## amorphous InGaZnO4, O atom (bonded to 1 In, 1 Ga and 1 Zn; 3.21 Å from the defect) at interstitial H (charge -1; as a hydroxyl; nearest metals Zn at 2.4 Å, Ga at 2.4 Å, Zn at 2.5 Å, In at 2.7 Å and In at 2.8 Å)
LAK on r2SCAN geometries results
remark: such values missed their lab check; a learned potential made the glass; metals trap two of the electrons, and in HSE06 such forms are almost never as stable as charge +1
¹⁷O quadrupole coupling C_Q (eQV_zz/h): 3.13 MHz

## amorphous InGaO_x (In/Ga = 1/1), O atom (bonded to 3 In and 1 Ga; 2.77 Å from the defect) at an O vacancy holding one H (charge +1; as H on metal; the missing O was bonded to 2 In and 2 Ga; nearest metals In at 2.2 Å, Ga at 2.4 Å, Ga at 2.4 Å, In at 2.8 Å and Ga at 3.4 Å)
HSE06 on r2SCAN geometries results
remark: such values missed their lab check; a learned potential made the glass
¹⁷O quadrupole coupling C_Q (eQV_zz/h): 2.57 MHz

## amorphous InZnO_x (In/Zn = 1/1), O atom (bonded to 1 In and 3 Zn; 3.25 Å from the defect) at interstitial H (charge +1; as a hydroxyl; nearest metals Zn at 2.5 Å, Zn at 2.5 Å, In at 2.8 Å, In at 2.9 Å and In at 3.1 Å)
LAK on r2SCAN geometries results
remark: such values missed their lab check; a learned potential made the glass
¹⁷O quadrupole coupling C_Q (eQV_zz/h): -1.86 MHz

## In2O3 with an amorphous structure, O atom (bonded to 4 In; 3.78 Å from the defect) at an O vacancy holding one H (charge -1; as H on metal; the missing O was bonded to 3 In; nearest metals In at 2.1 Å, In at 2.4 Å, In at 2.5 Å, In at 3.2 Å and In at 3.6 Å)
r²SCAN results
remark: such values missed their lab check; a learned potential made the glass; it may ionize in a larger cell; metals trap two of the electrons, and in HSE06 such forms are almost never as stable as charge +1; includes a lasting rearrangement of the glass
¹⁷O quadrupole coupling C_Q (eQV_zz/h): -1.47 MHz
quadrupolar asymmetry: 0.81

## amorphous phase of In-Ga-Zn-O with 1:2:1 cation stoichiometry, O atom (bonded to 2 Ga and 1 Zn; 2.87 Å from the defect) at an O vacancy holding one H (charge -1; as H on metal; the missing O was bonded to 1 In, 2 Ga and 1 Zn; nearest metals Zn at 1.8 Å, In at 2.2 Å, Ga at 2.4 Å, Ga at 3.1 Å and Zn at 3.4 Å)
r²SCAN results
remark: such values missed their lab check; a learned potential made the glass; it may ionize in a larger cell; metals trap two of the electrons, and in HSE06 such forms are almost never as stable as charge +1
¹⁷O quadrupole coupling C_Q (eQV_zz/h): 5.38 MHz
quadrupolar asymmetry: 0.42

## amorphous phase of In-Ga-Zn-O with 4:2:3 cation stoichiometry, O atom (bonded to 2 In and 1 Zn; 3.81 Å from the defect) at interstitial H (charge -1; as a hydroxyl; nearest metals Zn at 2.3 Å, Ga at 2.5 Å, Zn at 2.6 Å, In at 2.8 Å and Zn at 2.9 Å)
r²SCAN results
remark: such values missed their lab check; a learned potential made the glass; it may ionize in a larger cell; metals trap two of the electrons, and in HSE06 such forms are almost never as stable as charge +1; includes a lasting rearrangement of the glass
¹⁷O quadrupole coupling C_Q (eQV_zz/h): 3.98 MHz
quadrupolar asymmetry: 0.60

## amorphous phase of In-Ga-Zn-O with 2:2:1 cation stoichiometry, O atom (bonded to 2 In and 1 Ga at 1.88 to 2.23 Å), quenched sample no. 1, free of defects
HSE06 on r2SCAN geometries results
remark: such values missed their lab check; a learned potential made the glass; the sign means little, as η is near 1
¹⁷O quadrupole coupling C_Q (eQV_zz/h): -4.44 MHz

## amorphous phase of In-Ga-Zn-O with 1:3:2 cation stoichiometry, O atom (bonded to 2 Ga and 1 Zn; 3.01 Å from the defect) at an O vacancy holding one H (charge -1; as H on metal; the missing O was bonded to 1 In, 1 Ga and 1 Zn; nearest metals Zn at 1.8 Å, In at 2.3 Å, Ga at 2.8 Å, Zn at 3.2 Å and Ga at 3.5 Å)
LAK on r2SCAN geometries results
remark: such values missed their lab check; a learned potential made the glass; metals trap two of the electrons, and in HSE06 such forms are almost never as stable as charge +1; includes a lasting rearrangement of the glass
¹⁷O quadrupole coupling C_Q (eQV_zz/h): 5.09 MHz

## amorphous InZnO_x (In/Zn = 1/2), O atom (bonded to 1 In and 3 Zn; 3.19 Å from the defect) at an O vacancy holding one H (charge +1; as H on metal; the missing O was bonded to 2 In and 2 Zn; nearest metals Zn at 1.9 Å, In at 2.1 Å, In at 2.3 Å, Zn at 2.9 Å and Zn at 3.5 Å)
HSE06 on r2SCAN geometries results
remark: such values missed their lab check; a learned potential made the glass
¹⁷O quadrupole coupling C_Q (eQV_zz/h): 2.07 MHz

## amorphous phase of In-Ga-Zn-O with 3:1:2 cation stoichiometry, O atom (bonded to 2 In and 2 Zn; 3.28 Å from the defect) at an O vacancy (charge +2; the missing O was bonded to 1 In, 1 Ga and 2 Zn; nearest metals Zn at 2.3 Å, In at 2.7 Å, Zn at 2.7 Å, Ga at 2.9 Å and Ga at 3.3 Å)
HSE06 on r2SCAN geometries results
remark: such values missed their lab check; a learned potential made the glass
¹⁷O quadrupole coupling C_Q (eQV_zz/h): -2.33 MHz

## amorphous InZnO_x (In/Zn = 1/3), O atom (bonded to 1 In and 3 Zn at 1.92 to 2.11 Å), quenched sample no. 3, free of defects
HSE06 on r2SCAN geometries results
remark: such values missed their lab check; a learned potential made the glass
¹⁷O quadrupole coupling C_Q (eQV_zz/h): 2.43 MHz

## amorphous phase of In-Ga-Zn-O with 3:1:1 cation stoichiometry, O atom (bonded to 2 In and 1 Ga at 1.83 to 2.15 Å), quenched sample no. 4, free of defects
LAK on r2SCAN geometries results
remark: such values missed their lab check; a learned potential made the glass
¹⁷O quadrupole coupling C_Q (eQV_zz/h): 4.47 MHz

## amorphous In-Ga-Zn oxide (In:Ga:Zn = 2:1:1), O atom (bonded to 2 In and 1 Ga; 3.15 Å from the defect) at interstitial H (charge +1; as a hydroxyl; nearest metals Ga at 2.4 Å, In at 2.5 Å, Zn at 2.6 Å, In at 2.6 Å and Zn at 3.0 Å)
r²SCAN results
remark: such values missed their lab check; a learned potential made the glass
¹⁷O quadrupole coupling C_Q (eQV_zz/h): 4.82 MHz
quadrupolar asymmetry: 0.51

## amorphous In-Ga-Zn oxide (In:Ga:Zn = 3:2:1), O atom (bonded to 4 In; 3.84 Å from the defect) at interstitial H (charge -1; as H on metal; nearest metals In at 1.7 Å, Zn at 2.8 Å, In at 3.1 Å, Ga at 3.2 Å and Ga at 3.2 Å)
r²SCAN results
remark: such values missed their lab check; a learned potential made the glass; usually not the lowest form at this charge; the sign means little, as η is near 1
¹⁷O quadrupole coupling C_Q (eQV_zz/h): -2.46 MHz
quadrupolar asymmetry: 0.92

## amorphous InZnO_x (In/Zn = 1/5), O atom (bonded to 1 In and 3 Zn; 3.91 Å from the defect) at interstitial H (charge +1; as a hydroxyl; nearest metals Zn at 2.5 Å, Zn at 2.5 Å, Zn at 2.6 Å, Zn at 2.7 Å and Zn at 2.8 Å)
HSE06 on r2SCAN geometries results
remark: such values missed their lab check; a learned potential made the glass; includes a lasting rearrangement of the glass
¹⁷O quadrupole coupling C_Q (eQV_zz/h): 2.05 MHz

## amorphous phase of In-Ga-Zn-O with 2:3:1 cation stoichiometry, O atom (bonded to 1 In and 2 Ga at 1.84 to 2.41 Å), quenched sample no. 2, free of defects
LAK on r2SCAN geometries results
remark: such values missed their lab check; a learned potential made the glass
¹⁷O quadrupole coupling C_Q (eQV_zz/h): 3.96 MHz

## amorphous phase of In-Ga-Zn-O with 1:1:2 cation stoichiometry, O atom (bonded to 3 Zn at 1.83 to 1.92 Å), quenched sample no. 1, free of defects
r2SCAN with semicore states results
remark: such values missed their lab check; a learned potential made the glass
¹⁷O quadrupole coupling C_Q (eQV_zz/h): 4.56 MHz

## amorphous In-Ga oxide (In:Ga = 1:2), O atom (bonded to 1 In and 2 Ga at 1.81 to 2.13 Å) (the higher in coupling of 2 such), defect-free, quenched sample 1
r2SCAN with semicore states results
remark: such values missed their lab check; a learned potential made the glass
¹⁷O quadrupole coupling C_Q (eQV_zz/h): 4.58 MHz

## amorphous phase of In-Ga-Zn-O with 1:3:6 cation stoichiometry, O atom (bonded to 1 In, 1 Ga and 1 Zn; 2.73 Å from the defect) at an O vacancy holding one H (charge +1; as H on metal; the missing O was bonded to 1 Ga and 2 Zn; nearest metals Ga at 1.8 Å, Zn at 1.9 Å, Zn at 2.3 Å, Zn at 2.6 Å and Ga at 3.3 Å)
HSE06 on r2SCAN geometries results
remark: such values missed their lab check; a learned potential made the glass
¹⁷O quadrupole coupling C_Q (eQV_zz/h): 4.46 MHz

## amorphous InGaO_x (In/Ga = 3/1), O atom (bonded to 2 In and 1 Ga; 2.83 Å from the defect) at an O vacancy holding two H (charge +2; as one H on metal and a hydroxyl; the missing O was bonded to 1 In and 2 Ga; nearest metals In at 1.8 Å, Ga at 1.8 Å, Ga at 2.7 Å, Ga at 2.9 Å and Ga at 3.5 Å)
HSE06 on r2SCAN geometries results
remark: such values missed their lab check; a learned potential made the glass
¹⁷O quadrupole coupling C_Q (eQV_zz/h): 5.64 MHz

## amorphous In-Ga-Zn oxide (In:Ga:Zn = 5:1:3), O atom (bonded to 2 In, 1 Ga and 1 Zn; 3.03 Å from the defect) at an O vacancy (charge 0; the missing O was bonded to 2 In, 1 Ga and 1 Zn; nearest metals Ga at 1.7 Å, Zn at 1.7 Å, In at 2.5 Å, In at 3.0 Å and Ga at 3.5 Å)
LAK on r2SCAN geometries results
remark: such values missed their lab check; a learned potential made the glass
¹⁷O quadrupole coupling C_Q (eQV_zz/h): 1.71 MHz

## amorphous phase of In-Ga-Zn-O with 4:1:1 cation stoichiometry, O atom (bonded to 3 In; 3.06 Å from the defect) at an O vacancy holding one H (charge -1; as H on metal; the missing O was bonded to 3 In and 1 Zn; nearest metals Zn at 1.6 Å, In at 2.1 Å, In at 2.2 Å, In at 3.6 Å and In at 3.7 Å)
HSE06 on r2SCAN geometries results
remark: such values missed their lab check; a learned potential made the glass; it may ionize in a larger cell; metals trap two of the electrons, and in HSE06 such forms are almost never as stable as charge +1; includes a lasting rearrangement of the glass
¹⁷O quadrupole coupling C_Q (eQV_zz/h): 5.35 MHz

## amorphous phase of In-Ga-Zn-O with 10:1:1 cation stoichiometry, O atom (bonded to 3 In and 1 Zn; 2.47 Å from the defect) at an O vacancy holding one H (charge -1; as H on metal; the missing O was bonded to 3 In and 1 Zn; nearest metals In at 1.7 Å, In at 2.0 Å, In at 2.3 Å, In at 3.5 Å and In at 3.9 Å)
r²SCAN results
remark: such values missed their lab check; a learned potential made the glass; it may ionize in a larger cell; metals trap two of the electrons, and in HSE06 such forms are almost never as stable as charge +1
¹⁷O quadrupole coupling C_Q (eQV_zz/h): 3.02 MHz
quadrupolar asymmetry: 0.58

## Ga2O3 with an amorphous structure, O atom (bonded to 3 Ga; 2.65 Å from the defect) at an O vacancy holding one H (charge -1; as H on metal; the missing O was bonded to 3 Ga; nearest metals Ga at 1.7 Å, Ga at 1.9 Å, Ga at 2.2 Å, Ga at 2.7 Å and Ga at 3.2 Å)
HSE06 on r2SCAN geometries results
remark: such values missed their lab check; a learned potential made the glass; metals trap two of the electrons, and in HSE06 such forms are almost never as stable as charge +1
¹⁷O quadrupole coupling C_Q (eQV_zz/h): 5.47 MHz

## amorphous GaZnO_x (Ga/Zn = 5/1), O atom (bonded to 2 Ga and 1 Zn at 1.84 to 1.96 Å), quenched sample no. 2, free of defects
LAK on r2SCAN geometries results
remark: such values missed their lab check; a learned potential made the glass
¹⁷O quadrupole coupling C_Q (eQV_zz/h): 4.65 MHz

## amorphous InZnO_x (In/Zn = 2/1), O atom (bonded to 3 In; 2.91 Å from the defect) at an O vacancy (charge 0; the missing O was bonded to 3 In; nearest metals In at 1.7 Å, In at 1.8 Å, In at 2.8 Å, In at 3.3 Å and In at 3.7 Å)
r²SCAN results
remark: such values missed their lab check; a learned potential made the glass
¹⁷O quadrupole coupling C_Q (eQV_zz/h): 2.54 MHz
quadrupolar asymmetry: 0.63

## amorphous In-Ga-Zn oxide (In:Ga:Zn = 1:1:4), O atom (neighbours Zn at 1.89 Å (which has 4 O), Zn at 1.92 Å (4 O), Zn at 1.94 Å (4 O); 2.44 Å from the defect) at interstitial H (charge -1; as H on metal; nearest metals Zn at 1.7 Å, Zn at 1.8 Å, Zn at 2.4 Å, Zn at 2.6 Å and Zn at 2.6 Å)
LAK on r2SCAN geometries results
remark: such values missed their lab check; a learned potential made the glass; usually not the lowest form at this charge
¹⁷O quadrupole coupling C_Q (eQV_zz/h): 4.11 MHz
quadrupolar asymmetry: 0.30

## amorphous GaZnO_x (Ga/Zn = 2/1), O atom (bonded to 2 Ga and 1 Zn; 2.38 Å from the defect) at an O vacancy holding two H (charge 0; as two H on metals; the missing O was bonded to 3 Ga; nearest metals Ga at 1.6 Å, Ga at 2.2 Å, Ga at 3.1 Å, Zn at 3.2 Å and Ga at 3.3 Å)
HSE06 on r2SCAN geometries results
remark: such values missed their lab check; a learned potential made the glass
¹⁷O quadrupole coupling C_Q (eQV_zz/h): 5.11 MHz

## amorphous In-Ga-Zn oxide (In:Ga:Zn = 5:1:6), O atom (bonded to 1 In, 1 Ga and 1 Zn at 1.84 to 2.15 Å), defect-free, quenched sample 1
LAK on r2SCAN geometries results
remark: such values missed their lab check; a learned potential made the glass
¹⁷O quadrupole coupling C_Q (eQV_zz/h): 4.89 MHz

## amorphous phase of In-Ga-Zn-O with 1:4:1 cation stoichiometry, O atom (bonded to 2 Ga and 1 Zn; 2.86 Å from the defect) at an O vacancy (charge +2; the missing O was bonded to 1 In and 2 Ga; nearest metals Ga at 2.6 Å, In at 2.7 Å, Ga at 3.1 Å, Ga at 3.3 Å and Zn at 3.4 Å)
HSE06 on r2SCAN geometries results
remark: such values missed their lab check; a learned potential made the glass; includes a lasting rearrangement of the glass
¹⁷O quadrupole coupling C_Q (eQV_zz/h): 6.92 MHz

## amorphous InGaO_x (In/Ga = 1/5), O atom (bonded to 1 In and 2 Ga; 3.37 Å from the defect) at an O vacancy (charge +2; the missing O was bonded to 1 In and 2 Ga; nearest metals Ga at 2.0 Å, In at 2.4 Å, Ga at 2.5 Å, Ga at 3.4 Å and Ga at 3.7 Å)
LAK on r2SCAN geometries results
remark: such values missed their lab check; a learned potential made the glass; the structure isn't a minimum in HSE06; includes a lasting rearrangement of the glass
¹⁷O quadrupole coupling C_Q (eQV_zz/h): 5.20 MHz

## amorphous GaZnO_x (Ga/Zn = 1/5), O atom (bonded to 4 Zn at 1.92 to 1.97 Å), quenched sample no. 2, free of defects
r2SCAN with semicore states results
remark: such values missed their lab check; a learned potential made the glass; the sign means little, as η is near 1
¹⁷O quadrupole coupling C_Q (eQV_zz/h): 1.59 MHz